Simulation summary

The S–Ag complex (SO–AgZn) in zinc oxide (ZnO) (charge 0, nearly C3v symmetry, local vibrational mode: the highest of 3, mainly a stretch of Ag-S, in a phonon gap) was studied in r2SCAN (remark: its lab check passed, but had no case like this), where its Δω_harm (³²S → ³⁴S, defect S atom) equals -8.1 cm^-1.